First-principles data

Crystal & System & Functional & Remark & Result \\
\hline
dissociation of adsorbed acac into adsorbed CH3CCHC(CH3)O and O on Mo(110) & acac: acetylacetonate & harmonic transition-state theory on optB88-vdW//rev-vdW-DF2 & the same calculation in rev-vdW-DF2 missed its lab check on barriers & 200 °C forward rate constant, log10(k/s⁻¹) 9.4; 300 °C forward rate constant, log10(k/s⁻¹) 10.1; 400 °C forward rate constant, log10(k/s⁻¹) 10.6; log₁₀(k_−1/s⁻¹), reverse step, per site with θ = 1 for each reacting adsorbate, T = 300 °C -5.2 \\
NH(a) + O(a) → OH(a) + N(a) on Ru(10-11) & - & harmonic transition-state theory on optB88-vdW//rev-vdW-DF2 & the same calculation in rev-vdW-DF2 missed its lab check on barriers & log10 of the forward reaction rate per site in s⁻¹ at unit coverages and 200 °C -1.0; log10 of the forward reaction rate per site in s⁻¹ at unit coverages and 300 °C 1.4; log10 of the forward reaction rate per site in s⁻¹ at unit coverages and 400 °C 3.2; log₁₀(k_−1/s⁻¹), reverse step, per site with θ = 1 for each reacting adsorbate, T = 300 °C 5.8 \\
conversion of SiCl* + H* to HCl* + Si* over IrSi(011) with Si termination (b the shortest axis, c the longest) & - & harmonic transition-state theory on RPBE//rev-vdW-DF2 & - & log10 of the forward reaction rate per site in s⁻¹ at unit coverages and 200 °C -2.3; log10 of the forward reaction rate per site in s⁻¹ at unit coverages and 300 °C 0.4; log10 of the forward reaction rate per site in s⁻¹ at unit coverages and 400 °C 2.4; log₁₀(k_−1/s⁻¹), reverse step, per site with θ = 1 for each reacting adsorbate, T = 300 °C 9.7 \\
loss of one Br atom from adsorbed SiH3Br to the surface, forming SiH3* and Br*, on Si-terminated WSi2(112) in the tetragonal phase & - & harmonic transition-state theory on optB88-vdW//rev-vdW-DF2 & the same calculation in rev-vdW-DF2 missed its lab check on barriers & 200 °C forward rate constant, log10(k/s⁻¹) 9.4; 300 °C forward rate constant, log10(k/s⁻¹) 9.8; 400 °C forward rate constant, log10(k/s⁻¹) 10.1; log₁₀(k_−1/s⁻¹), reverse step, per site with θ = 1 for each reacting adsorbate, T = 300 °C -1.7; log10 of the reactive uptake coefficient per gas-surface collision at T = 300 °C -1.9 \\
CH2C* dissociation into CH2* and C* on the Si-terminated NbSi2(10-12) surface & - & harmonic transition-state theory on r2SCAN+rVV10//rev-vdW-DF2 & the same calculation in rev-vdW-DF2 missed its lab check on barriers & 200 °C forward rate constant, log10(k/s⁻¹) 0.1; 300 °C forward rate constant, log10(k/s⁻¹) 2.3; 400 °C forward rate constant, log10(k/s⁻¹) 3.9; log₁₀(k_−1/s⁻¹), reverse step, per site with θ = 1 for each reacting adsorbate, T = 300 °C 4.9 \\
surface reaction Ta(CO)3_ads → Ta(CO)2_ads + CO_ads on TaSi2(10-12), Si termination & - & harmonic transition-state theory on RPBE//rev-vdW-DF2 & - & 200 °C forward rate constant, log10(k/s⁻¹) 7.5; 300 °C forward rate constant, log10(k/s⁻¹) 8.3; 400 °C forward rate constant, log10(k/s⁻¹) 8.9; log₁₀(k_−1/s⁻¹), reverse step, per site with θ = 1 for each reacting adsorbate, T = 300 °C 8.3 \\
reaction Ir(acac)(CO)2* + O* → Ir(CH3C(O)CC(CH3)O)(CO)2* + OH* on Ir(111) precovered with 7.4 O per nm² & 1.61 nm² cell, acac: acetylacetonate & harmonic transition-state theory on rev-vdW-DF2 & this method missed its lab check on clean surfaces' barriers; may be too fast, as any rise to the separated fragments isn't counted & log10 of the forward reaction rate per site in s⁻¹ at unit coverages and 200 °C -4.6; log10 of the forward reaction rate per site in s⁻¹ at unit coverages and 300 °C -1.8; log10 of the forward reaction rate per site in s⁻¹ at unit coverages and 400 °C 0.2 \\
the reaction NiCl2* + SiI3* → NiCl* + SiClI3* on Ni/Si-terminated NiSi(111) & - & harmonic transition-state theory on RPBE//rev-vdW-DF2 & further bonds break past the saddle & log10 of the forward reaction rate per site in s⁻¹ at unit coverages and 200 °C 6.4; log10 of the forward reaction rate per site in s⁻¹ at unit coverages and 300 °C 7.5; log10 of the forward reaction rate per site in s⁻¹ at unit coverages and 400 °C 8.4 \\
breakdown of (CH3)2NNH2* into N(CH3)2* and NH2* on an Rh(111) surface carrying a preadsorbed N layer of 6.0 atoms per nm² & 1.01 nm² cell & harmonic transition-state theory on RPBE//rev-vdW-DF2 & the layer has a lower arrangement that the search missed; the layer rearranges into a higher form than its reference, and a lower one may exist & 200 °C forward rate constant, log10(k/s⁻¹) 6.7; 300 °C forward rate constant, log10(k/s⁻¹) 8.0; 400 °C forward rate constant, log10(k/s⁻¹) 9.0; log₁₀(k_−1/s⁻¹), reverse step, per site with θ = 1 for each reacting adsorbate, T = 300 °C 5.1 \\
W(110): AlH3(N(CH3)3)* -> AlH2(N(CH3)3)* + H* & - & harmonic transition-state theory on rev-vdW-DF2 & this method missed its lab check on barriers; it probably has a faster way to split & 200 °C forward rate constant, log10(k/s⁻¹) 12.4; 300 °C forward rate constant, log10(k/s⁻¹) 12.6; 400 °C forward rate constant, log10(k/s⁻¹) 12.7; log₁₀(k_−1/s⁻¹), reverse step, per site with θ = 1 for each reacting adsorbate, T = 300 °C 11.2; log10 of the reactive uptake coefficient per gas-surface collision at T = 300 °C 0.0 \\
decomposition of SiH4* to SiH3* + H* over silicon-terminated tetragonal MoSi2(112) with preadsorbed oxygen (12.1 atoms/nm²) & 1.24 nm² cell & harmonic transition-state theory on RPBE//rev-vdW-DF2 & the surface itself rearranges; the layer has a lower arrangement that the search missed; the barrier may be too high, as the path starts above the reactants' lowest state; the layer rearranges into a higher form than its reference, and a lower one may exist; may include a further rebuilding of the surface & 200 °C forward rate constant, log10(k/s⁻¹) 0.7; 300 °C forward rate constant, log10(k/s⁻¹) 2.7; 400 °C forward rate constant, log10(k/s⁻¹) 4.1; log₁₀(k_−1/s⁻¹), reverse step, per site with θ = 1 for each reacting adsorbate, T = 300 °C 5.4 \\
the reaction Ru(acac)3* → Ru(acac)2* + acac* on Ru/Si-terminated CsCl-type RuSi(110) & acac: acetylacetonate & harmonic transition-state theory on RPBE//rev-vdW-DF2 & DFT didn't follow the whole path; the reactant is unbound in this method, so this means little & 200 °C forward rate constant, log10(k/s⁻¹) 8.7; 300 °C forward rate constant, log10(k/s⁻¹) 9.6; 400 °C forward rate constant, log10(k/s⁻¹) 10.2 \\
reaction Mo(NH2)Cp2* → Mo(NH2)(Cp)* + (Cp)* on Mo/N-terminated β-Mo2N(001) & - & harmonic transition-state theory on RPBE//rev-vdW-DF2 & - & 200 °C forward rate constant, log10(k/s⁻¹) 5.4; 300 °C forward rate constant, log10(k/s⁻¹) 6.7; 400 °C forward rate constant, log10(k/s⁻¹) 7.6; log₁₀(k_−1/s⁻¹), reverse step, per site with θ = 1 for each reacting adsorbate, T = 300 °C -0.4 \\
SiHF3* → SiF3* + H* step on the Si-terminated RhSi(011) slab (MnP prototype, axes b < a < c) & - & harmonic transition-state theory on r2SCAN+rVV10//rev-vdW-DF2 & the same calculation in rev-vdW-DF2 missed its lab check on barriers; the saddle is mainly another motion than the bond's breaking & 200 °C forward rate constant, log10(k/s⁻¹) 11.8; 300 °C forward rate constant, log10(k/s⁻¹) 11.8; 400 °C forward rate constant, log10(k/s⁻¹) 11.7; log₁₀(k_−1/s⁻¹), reverse step, per site with θ = 1 for each reacting adsorbate, T = 300 °C 3.1; log10 of the reactive uptake coefficient per gas-surface collision at T = 300 °C -1.0 \\
the reaction TaCp(CO)* → Ta(Cp)* + CO* on N-terminated ε-TaN(10-11) & - & harmonic transition-state theory on rev-vdW-DF2 & this method missed its lab check on barriers; an earlier saddle may be higher & 200 °C forward rate constant, log10(k/s⁻¹) -1.1; 300 °C forward rate constant, log10(k/s⁻¹) 1.4; 400 °C forward rate constant, log10(k/s⁻¹) 3.3; log₁₀(k_−1/s⁻¹), reverse step, per site with θ = 1 for each reacting adsorbate, T = 300 °C 10.3 \\
elementary step CH2C(O)CHC(C)O* + * → CC(O)CHCO* + CH2* on Co(0001) & - & harmonic transition-state theory on rev-vdW-DF2 & this method missed its lab check on barriers & 200 °C forward rate constant, log10(k/s⁻¹) 3.9; 300 °C forward rate constant, log10(k/s⁻¹) 5.6; 400 °C forward rate constant, log10(k/s⁻¹) 6.8; log₁₀(k_−1/s⁻¹), reverse step, per site with θ = 1 for each reacting adsorbate, T = 300 °C 9.8 \\
dissociation of adsorbed cyclo[C(CH2CH3)(SiI3)CHCHCHCH] into adsorbed EtCp and SiI3 on the Ni-terminated δ-Ni2Si(100) surface (lattice parameters b < a < c) & - & harmonic transition-state theory on RPBE//rev-vdW-DF2 & the path may rise further; only an estimate, as no saddle converged; further bonds break past the saddle & 200 °C forward rate constant, log10(k/s⁻¹) 5.6; 300 °C forward rate constant, log10(k/s⁻¹) 6.7; 400 °C forward rate constant, log10(k/s⁻¹) 7.5; log₁₀(k_−1/s⁻¹), reverse step, per site with θ = 1 for each reacting adsorbate, T = 300 °C -11.4; log10 of the reactive uptake coefficient per gas-surface collision at T = 300 °C -10.5 \\
the reaction HCl* → Cl* + H* on Si-terminated CoSi2(111) & - & harmonic transition-state theory on RPBE//rev-vdW-DF2 & - & 200 °C forward rate constant, log10(k/s⁻¹) 9.1; 300 °C forward rate constant, log10(k/s⁻¹) 9.6; 400 °C forward rate constant, log10(k/s⁻¹) 10.0; log₁₀(k_−1/s⁻¹), reverse step, per site with θ = 1 for each reacting adsorbate, T = 300 °C 4.0; log10 of the reactive uptake coefficient per gas-surface collision at T = 300 °C -4.6 \\
the reaction cyclo[CH(SiI2)CHCHCHCH]* → (Cp)* + SiI2* on Si-terminated PtSi(011) (axes b < a < c) & - & harmonic transition-state theory on RPBE//rev-vdW-DF2 & - & 200 °C forward rate constant, log10(k/s⁻¹) 1.5; 300 °C forward rate constant, log10(k/s⁻¹) 3.6; 400 °C forward rate constant, log10(k/s⁻¹) 5.1; log₁₀(k_−1/s⁻¹), reverse step, per site with θ = 1 for each reacting adsorbate, T = 300 °C 4.4 \\
splitting of chemisorbed HCO into adsorbed CH and an oxygen adatom on Al-terminated RuAl(100) & - & harmonic transition-state theory on RPBE//rev-vdW-DF2 & - & 200 °C forward rate constant, log10(k/s⁻¹) 8.5; 300 °C forward rate constant, log10(k/s⁻¹) 9.3; 400 °C forward rate constant, log10(k/s⁻¹) 9.9; log₁₀(k_−1/s⁻¹), reverse step, per site with θ = 1 for each reacting adsorbate, T = 300 °C 3.0 \\
decomposition of surface-bound NH2NH to surface-bound NHNH and hydrogen adatom on Cu(111) & - & harmonic transition-state theory on optB88-vdW//rev-vdW-DF2 & the same calculation in rev-vdW-DF2 missed its lab check on barriers & 200 °C forward rate constant, log10(k/s⁻¹) -0.3; 300 °C forward rate constant, log10(k/s⁻¹) 2.2; 400 °C forward rate constant, log10(k/s⁻¹) 4.0; log₁₀(k_−1/s⁻¹), reverse step, per site with θ = 1 for each reacting adsorbate, T = 300 °C 6.8 \\
decomposition of surface-bound CH2CH2OH to surface-bound CH2CHOH and hydrogen adatom on Pt(111) & - & harmonic transition-state theory on optB88-vdW//rev-vdW-DF2 & the same calculation in rev-vdW-DF2 missed its lab check on barriers & 200 °C forward rate constant, log10(k/s⁻¹) 9.7; 300 °C forward rate constant, log10(k/s⁻¹) 10.3; 400 °C forward rate constant, log10(k/s⁻¹) 10.8; log₁₀(k_−1/s⁻¹), reverse step, per site with θ = 1 for each reacting adsorbate, T = 300 °C 6.4 \\
CH3CH2CH2* → CH3CH2CH* + H* on the Si/Ti-terminated C54-TiSi2(131) surface (lattice parameters a < b < c) & - & harmonic transition-state theory on optB88-vdW//rev-vdW-DF2 & the same calculation in rev-vdW-DF2 missed its lab check on barriers & 200 °C forward rate constant, log10(k/s⁻¹) 6.2; 300 °C forward rate constant, log10(k/s⁻¹) 7.4; 400 °C forward rate constant, log10(k/s⁻¹) 8.3; log₁₀(k_−1/s⁻¹), reverse step, per site with θ = 1 for each reacting adsorbate, T = 300 °C 5.7 \\
the reaction CH3C(CH)CH2* → CH2C(CH)CH2* + H* on Al/Rh-terminated RhAl(110) & - & harmonic transition-state theory on optB88-vdW//rev-vdW-DF2 & the same calculation in rev-vdW-DF2 missed its lab check on barriers & 200 °C forward rate constant, log10(k/s⁻¹) 4.0; 300 °C forward rate constant, log10(k/s⁻¹) 5.5; 400 °C forward rate constant, log10(k/s⁻¹) 6.5; log₁₀(k_−1/s⁻¹), reverse step, per site with θ = 1 for each reacting adsorbate, T = 300 °C 8.8 \\